Relaxed structures from a DFT study of Sb on P's site at the In core of the 90° Shockley partial in InP (F-43m)

They can include metastable forms and reference structures, such as a clean host or a free molecule. Learned potentials proposed many of the starting structures, and made any amorphous part.

The defect in the dipole's cell (In288P287Sb, charge -2), relaxed in r2SCAN:
576
Lattice="20.4103 -20.5032 0.021 22.9027 20.5032 -0.0398 0 0 16.707" pbc="T T T"
P 21.226 -17.519 0.037
In 23.617 -16.655 0.029
P 16.281 -14.101 0.031
P 23.511 -14.096 0.015
In 18.695 -13.244 0.024
P 11.415 -10.684 0.035
P 18.673 -10.679 0.014
In 21.085 -9.823 0.006
P 21.133 -7.261 0
In 8.95 -6.373 0.022
In 16.335 -6.401 0.004
In 30.686 -6.447 -0.001
P 37.665 -3.886 0.022
In 3.96 -2.978 0.03
P 39.738 -0.44 -0.003
In 8.17 0.43 0.029
P 36.88 2.932 0.024
In 39.287 3.837 0.01
In 17.375 3.911 -0.014
P 31.884 6.348 0.03
P 24.6 6.425 -0.016
P 17.44 6.454 -0.007
In 34.312 7.231 0.011
In 19.83 7.299 -0.014
In 27.024 7.263 -0.01
P 19.835 9.848 -0.003
P 27.05 9.826 -0.006
In 15.04 10.652 0.015
In 22.234 10.7 -0.009
In 29.47 10.679 0.009
P 29.436 13.244 -0.005
P 22.18 13.253 -0.003
In 17.374 14.075 0.002
In 24.584 14.105 -0.007
P 24.456 16.659 -0.008
In 19.619 17.512 0
P 3.569 -0.437 0.097
In 1.15 0.431 0.054
In 31.89 3.762 0.076
P 14.997 13.194 0.062
In 33.119 -3.052 0.192
In 14.544 0.595 0.202
P 33.818 -0.642 0.716
In 12.055 0.582 1.477
Sb 12.771 -3.694 1.901
P 35.971 -0.521 1.937
In 12.668 -6.476 2.039
In 29.609 -3.037 2.049
P 29.978 -0.496 1.956
P 22.945 -0.421 2.041
In 25.391 0.446 1.961
P 11.426 3.037 2.012
P 25.71 2.993 2.042
In 28.173 3.809 2.044
In 6.755 3.907 2.043
In 13.785 3.949 2.043
In 9.067 7.292 2.025
P 17.627 -17.514 2.131
In 20.029 -16.654 2.125
P 19.913 -14.096 2.11
P 27.085 -14.051 2.07
In 15.026 -13.287 2.121
In 22.315 -13.242 2.101
P 15.035 -10.704 2.107
P 22.282 -10.683 2.092
P 29.45 -10.672 2.067
In 31.862 -9.886 2.074
In 10.195 -9.803 2.128
In 17.457 -9.833 2.104
In 24.68 -9.819 2.086
P 31.847 -7.355 2.069
P 17.518 -7.262 2.103
P 24.711 -7.264 2.078
P 10.198 -7.223 2.116
In 19.943 -6.401 2.09
In 27.112 -6.419 2.069
P 27.21 -3.864 2.051
P 5.221 -3.815 2.128
P 20.105 -3.839 2.09
In 22.528 -2.962 2.064
In 36.502 -3.01 2.121
In 15.483 -2.865 2.068
P 15.946 -0.373 2.129
In 40.861 0.435 2.102
In 18.314 0.464 2.108
P 4.397 2.981 2.091
P 18.52 3.014 2.076
In 35.562 3.681 2.116
In 20.912 3.878 2.072
P 35.507 6.296 2.09
P 21.007 6.432 2.077
P 28.24 6.38 2.07
P 13.842 6.481 2.072
In 30.676 7.217 2.123
In 16.245 7.279 2.081
In 23.411 7.291 2.076
P 16.242 9.821 2.098
P 23.436 9.847 2.083
P 30.688 9.799 2.098
In 18.629 10.687 2.087
In 25.848 10.701 2.084
P 18.573 13.236 2.094
P 25.811 13.261 2.085
In 20.962 14.098 2.086
In 28.227 14.127 2.089
P 20.83 16.647 2.084
In 23.215 17.513 2.076
P 22.866 20.06 2.08
In 34.223 -6.492 2.192
In 7.639 -2.903 2.152
In 4.806 0.436 2.161
P 33.036 2.861 2.213
P 34.161 -3.965 2.314
P 7.262 -0.363 2.262
In 32.328 0.37 2.495
P 12.305 -0.386 3.894
In 28.811 0.426 4.005
P 30.638 -4.069 4.117
In 26.084 -2.982 4.137
P 26.423 -0.436 4.11
In 37.2 0.398 4.054
P 14.924 2.986 4.119
P 7.881 3.112 4.149
In 24.514 3.86 4.138
In 10.27 3.951 4.108
P 10.26 6.491 4.114
P 21.231 -17.519 4.211
In 23.627 -16.66 4.202
P 16.283 -14.108 4.204
P 23.507 -14.104 4.189
In 18.696 -13.249 4.197
In 25.9 -13.246 4.176
P 11.418 -10.695 4.208
P 18.676 -10.687 4.187
P 25.852 -10.695 4.171
In 28.249 -9.865 4.159
In 13.841 -9.807 4.201
In 21.086 -9.83 4.18
P 21.135 -7.27 4.174
P 28.243 -7.327 4.157
P 13.874 -7.229 4.185
In 30.658 -6.585 4.159
In 16.315 -6.371 4.185
In 23.539 -6.398 4.164
In 9.027 -6.244 4.211
P 37.688 -3.868 4.208
P 16.488 -3.805 4.224
P 23.679 -3.843 4.154
P 9.019 -3.632 4.238
In 3.93 -2.988 4.204
In 18.942 -2.962 4.193
In 11.556 -2.831 4.232
P 3.551 -0.443 4.196
P 19.375 -0.425 4.233
P 39.682 -0.434 4.173
In 1.141 0.432 4.191
In 14.71 0.414 4.205
In 21.801 0.447 4.164
P 29.357 2.943 4.159
P 22.092 2.998 4.153
P 36.87 2.959 4.197
In 17.312 3.847 4.157
In 39.288 3.831 4.173
P 31.879 6.337 4.231
P 17.408 6.405 4.17
P 24.618 6.423 4.155
In 34.313 7.217 4.18
In 12.658 7.3 4.16
In 19.802 7.27 4.165
In 27.041 7.277 4.156
P 12.643 9.835 4.16
P 19.821 9.825 4.173
P 27.078 9.847 4.166
In 15.049 10.64 4.192
In 22.219 10.688 4.171
In 29.501 10.727 4.18
P 15.02 13.173 4.233
P 22.167 13.242 4.175
P 29.505 13.31 4.171
In 17.382 14.089 4.186
In 24.569 14.097 4.171
P 24.432 16.65 4.168
In 19.639 17.531 4.174
In 31.865 3.749 4.297
In 32.936 -3.118 4.397
In 8.372 0.595 4.4
P 32.243 -0.629 4.98
In 10.848 0.635 5.685
P 30.186 -0.644 5.879
P 29.449 -10.674 6.25
In 27.105 -6.444 6.247
P 27.184 -3.892 6.231
In 29.585 -3.132 6.192
P 36.15 -0.454 6.203
In 40.875 0.436 6.25
In 25.347 0.465 6.227
P 18.485 2.987 6.247
P 25.693 3.009 6.238
P 11.431 3.078 6.187
In 13.828 3.876 6.223
In 20.892 3.851 6.237
In 28.14 3.853 6.222
P 13.839 6.43 6.233
P 20.998 6.412 6.249
In 9.067 7.285 6.215
In 23.405 7.272 6.243
P 17.613 -17.515 6.308
In 20.021 -16.66 6.299
P 19.906 -14.1 6.288
P 27.084 -14.061 6.276
In 15.072 -13.247 6.296
In 22.31 -13.248 6.278
P 15.06 -10.679 6.283
P 22.275 -10.689 6.271
In 31.855 -9.866 6.272
In 10.22 -9.776 6.293
In 17.478 -9.82 6.276
In 24.673 -9.825 6.256
P 17.529 -7.258 6.264
P 24.701 -7.272 6.254
P 31.842 -7.332 6.273
P 10.23 -7.184 6.293
In 34.233 -6.501 6.335
In 19.952 -6.406 6.264
In 12.668 -6.303 6.274
P 20.126 -3.851 6.268
P 5.179 -3.85 6.289
P 12.746 -3.714 6.324
In 22.541 -2.971 6.253
In 36.491 -2.995 6.285
In 7.578 -2.923 6.294
In 15.254 -2.901 6.304
P 6.997 -0.428 6.327
P 22.944 -0.431 6.253
In 4.63 0.428 6.319
In 18.125 0.441 6.301
P 4.386 2.986 6.276
In 35.648 3.825 6.3
In 6.758 3.892 6.265
P 28.236 6.416 6.253
P 35.555 6.395 6.276
In 16.232 7.268 6.26
In 30.674 7.256 6.298
P 16.238 9.813 6.282
P 23.43 9.83 6.255
P 30.702 9.835 6.273
In 18.627 10.68 6.262
In 25.842 10.681 6.254
P 18.577 13.229 6.27
P 25.797 13.24 6.255
In 20.963 14.103 6.265
In 28.211 14.101 6.253
P 20.834 16.655 6.265
In 23.219 17.523 6.261
P 22.901 20.075 6.256
P 34.176 -3.97 6.419
P 15.664 -0.366 6.421
P 33.218 2.936 6.386
In 33.779 0.429 6.731
P 10.574 -0.429 8.043
In 29.14 0.426 8.121
P 26.636 -0.428 8.227
In 25.892 -13.199 8.348
P 25.866 -10.653 8.345
In 28.269 -9.821 8.334
P 28.285 -7.275 8.337
P 13.893 -7.234 8.337
In 23.544 -6.396 8.346
P 30.739 -3.9 8.319
P 16.486 -3.841 8.348
P 23.699 -3.836 8.341
In 18.93 -2.981 8.347
In 26.107 -2.955 8.317
In 11.265 -2.898 8.292
P 19.359 -0.446 8.34
P 39.737 -0.44 8.349
In 21.762 0.449 8.319
In 37.308 0.369 8.317
P 7.936 2.99 8.333
P 22.071 2.998 8.331
P 29.402 2.972 8.281
P 15.005 3.114 8.333
In 10.289 3.918 8.287
In 17.379 3.913 8.341
In 24.493 3.869 8.324
P 24.6 6.425 8.338
P 10.254 6.461 8.302
P 17.441 6.455 8.347
In 12.658 7.265 8.319
In 19.831 7.299 8.34
In 27.025 7.265 8.345
P 12.648 9.803 8.325
P 27.053 9.827 8.349
In 22.234 10.699 8.345
In 24.582 14.104 8.347
P 24.451 16.657 8.346
P 21.226 -17.519 8.389
In 23.616 -16.656 8.381
P 16.283 -14.103 8.389
P 23.512 -14.096 8.366
In 18.697 -13.244 8.379
P 11.417 -10.672 8.39
P 18.675 -10.679 8.37
In 13.843 -9.808 8.367
In 21.088 -9.825 8.361
P 21.135 -7.264 8.357
In 8.949 -6.364 8.383
In 16.332 -6.396 8.355
In 30.687 -6.448 8.351
P 37.663 -3.886 8.374
P 8.846 -3.808 8.384
In 3.953 -2.98 8.388
P 3.562 -0.439 8.449
In 1.145 0.431 8.405
In 8.185 0.413 8.401
P 36.88 2.932 8.378
In 31.892 3.767 8.431
In 39.287 3.835 8.365
P 31.887 6.355 8.384
In 34.314 7.24 8.367
P 19.835 9.848 8.351
In 15.04 10.653 8.369
In 29.474 10.682 8.364
P 14.996 13.195 8.415
P 29.439 13.247 8.35
P 22.179 13.252 8.351
In 17.374 14.075 8.355
In 19.616 17.511 8.351
In 33.121 -3.052 8.544
In 14.543 0.603 8.55
P 33.819 -0.643 9.069
In 12.055 0.609 9.821
P 12.76 -3.724 10.283
P 29.983 -0.496 10.31
P 35.973 -0.521 10.291
In 25.391 0.446 10.315
P 27.083 -14.05 10.422
P 22.285 -10.686 10.445
P 29.448 -10.665 10.421
In 31.862 -9.884 10.428
In 24.682 -9.82 10.439
P 31.847 -7.353 10.423
P 24.715 -7.267 10.431
In 19.94 -6.403 10.444
In 27.115 -6.42 10.422
In 12.673 -6.303 10.393
P 27.217 -3.866 10.405
P 20.096 -3.841 10.445
In 22.521 -2.962 10.418
In 29.614 -3.037 10.403
In 15.284 -2.925 10.414
P 22.943 -0.422 10.396
P 4.395 2.982 10.443
P 18.508 2.991 10.428
P 25.711 2.995 10.396
P 11.427 3.053 10.37
In 28.176 3.814 10.398
In 6.754 3.907 10.392
In 20.9 3.866 10.425
In 13.79 3.953 10.397
P 35.509 6.3 10.444
P 21.003 6.423 10.43
P 28.247 6.387 10.423
P 13.843 6.486 10.427
In 9.062 7.301 10.38
In 16.246 7.28 10.435
In 23.406 7.285 10.43
P 23.434 9.843 10.436
In 18.629 10.687 10.441
In 25.847 10.698 10.437
P 18.572 13.235 10.447
P 25.809 13.258 10.439
In 20.96 14.097 10.439
In 28.224 14.126 10.443
P 20.824 16.646 10.437
In 23.207 17.512 10.427
P 22.863 20.059 10.432
P 17.628 -17.517 10.483
In 20.029 -16.654 10.477
P 19.915 -14.097 10.463
In 15.026 -13.281 10.474
In 22.317 -13.243 10.454
P 15.036 -10.695 10.46
In 10.216 -9.766 10.481
In 17.46 -9.828 10.458
P 17.514 -7.258 10.457
P 10.23 -7.176 10.468
In 34.223 -6.491 10.546
P 5.218 -3.817 10.481
In 36.504 -3.01 10.475
In 7.639 -2.916 10.51
P 15.903 -0.437 10.471
In 4.795 0.436 10.512
In 18.274 0.434 10.454
In 40.86 0.433 10.454
In 35.563 3.684 10.47
In 30.684 7.233 10.477
P 16.242 9.822 10.452
P 30.706 9.819 10.452
P 7.244 -0.374 10.617
P 33.038 2.864 10.567
P 34.162 -3.964 10.667
In 32.332 0.372 10.848
P 12.319 -0.414 12.205
In 11.644 -2.884 12.419
In 28.815 0.427 12.358
In 37.202 0.397 12.408
P 23.507 -14.104 12.543
In 18.698 -13.249 12.549
In 25.899 -13.245 12.528
P 18.679 -10.687 12.539
P 25.852 -10.694 12.525
In 28.249 -9.864 12.516
In 13.834 -9.777 12.536
In 21.089 -9.831 12.532
P 21.137 -7.273 12.525
P 28.244 -7.326 12.512
P 13.86 -7.189 12.514
In 30.659 -6.585 12.514
In 16.308 -6.366 12.541
In 23.54 -6.4 12.516
P 30.64 -4.068 12.472
P 16.429 -3.8 12.548
P 23.685 -3.846 12.499
In 3.917 -2.989 12.549
In 18.896 -2.961 12.525
In 26.089 -2.982 12.487
P 3.542 -0.444 12.547
P 26.426 -0.436 12.462
P 39.684 -0.434 12.528
In 1.135 0.432 12.543
In 14.714 0.406 12.548
In 21.786 0.444 12.513
P 29.359 2.945 12.511
P 14.925 2.979 12.469
P 22.087 2.995 12.506
P 36.871 2.959 12.549
P 7.876 3.12 12.501
In 17.313 3.842 12.508
In 39.29 3.828 12.525
In 24.51 3.858 12.49
In 10.263 3.963 12.462
P 17.407 6.401 12.523
P 24.617 6.422 12.508
P 10.257 6.501 12.467
In 34.315 7.224 12.531
In 12.657 7.302 12.514
In 19.801 7.267 12.518
In 27.041 7.277 12.509
P 12.643 9.837 12.514
P 19.819 9.822 12.526
P 27.08 9.848 12.519
In 15.049 10.641 12.546
In 22.217 10.686 12.524
In 29.504 10.729 12.532
P 22.165 13.24 12.528
P 29.507 13.312 12.523
In 17.382 14.089 12.54
In 24.567 14.095 12.524
P 24.423 16.647 12.518
In 19.638 17.53 12.529
P 21.229 -17.519 12.564
In 23.624 -16.659 12.554
P 16.287 -14.112 12.551
P 11.42 -10.685 12.56
In 9.027 -6.235 12.558
P 37.688 -3.868 12.562
P 9.06 -3.629 12.564
P 19.356 -0.428 12.581
In 31.868 3.753 12.649
P 31.881 6.342 12.584
P 15.02 13.173 12.587
In 8.359 0.601 12.735
In 32.939 -3.118 12.752
P 32.246 -0.629 13.333
In 10.846 0.628 13.981
P 30.189 -0.642 14.233
In 29.586 -3.131 14.545
P 11.435 3.067 14.521
P 19.906 -14.1 14.642
P 27.082 -14.055 14.63
In 15.073 -13.25 14.637
In 22.311 -13.248 14.633
P 15.061 -10.684 14.607
P 22.276 -10.689 14.625
P 29.449 -10.674 14.606
In 31.855 -9.865 14.627
In 10.219 -9.778 14.648
In 17.478 -9.82 14.624
In 24.673 -9.825 14.61
P 17.528 -7.258 14.613
P 24.702 -7.272 14.607
P 31.842 -7.332 14.628
P 10.228 -7.187 14.641
In 19.951 -6.405 14.611
In 27.105 -6.443 14.601
In 12.665 -6.308 14.625
P 5.171 -3.85 14.625
P 20.124 -3.85 14.585
P 27.185 -3.892 14.584
P 12.732 -3.72 14.585
In 22.54 -2.972 14.59
In 36.492 -2.995 14.64
In 7.567 -2.922 14.608
P 36.153 -0.454 14.556
P 22.941 -0.431 14.599
In 40.876 0.436 14.605
In 25.345 0.464 14.576
P 4.382 2.987 14.629
P 18.483 2.985 14.601
P 25.692 3.008 14.589
In 20.89 3.85 14.591
In 6.751 3.9 14.615
In 13.828 3.873 14.571
In 28.14 3.852 14.575
P 13.839 6.427 14.584
P 20.997 6.411 14.602
P 28.236 6.414 14.606
P 35.556 6.394 14.626
In 9.067 7.285 14.573
In 16.232 7.266 14.612
In 23.404 7.271 14.595
P 16.238 9.812 14.634
P 23.429 9.83 14.607
P 30.701 9.834 14.627
In 18.627 10.68 14.615
In 25.842 10.68 14.606
P 18.577 13.228 14.623
P 25.797 13.239 14.608
In 20.963 14.103 14.619
In 28.21 14.101 14.604
P 20.834 16.655 14.62
In 23.22 17.523 14.615
P 22.902 20.075 14.612
P 17.614 -17.515 14.661
In 20.021 -16.66 14.653
In 34.233 -6.5 14.689
In 15.242 -2.906 14.659
P 6.991 -0.425 14.665
In 4.625 0.429 14.666
In 18.12 0.439 14.658
P 33.219 2.935 14.738
In 35.648 3.825 14.652
In 30.673 7.255 14.651
P 34.177 -3.97 14.774
P 15.657 -0.37 14.773
In 33.782 0.428 15.083
P 10.56 -0.368 16.355
In 11.154 -2.84 16.458
In 29.136 0.424 16.473
P 26.632 -0.429 16.577
P 29.4 2.969 16.634
In 10.294 3.899 16.63
In 25.892 -13.199 16.704
P 25.865 -10.652 16.701
In 13.852 -9.846 16.699
In 28.269 -9.822 16.691
P 13.908 -7.284 16.661
P 28.284 -7.275 16.692
In 23.543 -6.395 16.697
P 30.737 -3.9 16.673
P 8.793 -3.815 16.706
P 16.537 -3.844 16.671
P 23.693 -3.834 16.685
In 18.969 -2.982 16.678
In 26.102 -2.955 16.667
P 19.367 -0.442 16.693
In 37.309 0.369 16.672
In 21.768 0.452 16.669
P 7.928 3.001 16.682
P 22.074 3 16.684
P 15 3.11 16.684
In 24.495 3.87 16.676
P 10.257 6.447 16.652
In 12.657 7.261 16.671
P 12.649 9.799 16.678
